Computed values

InMe3 adsorbed on GaAs(110), with one OH on each top Ga and one H on each top As, coverage 0.74 × 10¹⁴ cm⁻², molecular state
functional: r2SCAN+rVV10
remark: the surface is metastable, as it has a lower form; at best metastable, as a reacted form is lower in r2SCAN+rVV10
shortest interfacial In-O bond, adsorbate In to substrate O: 2.31 Å
maximum adsorption-induced In–C bond length change: 0.029 Å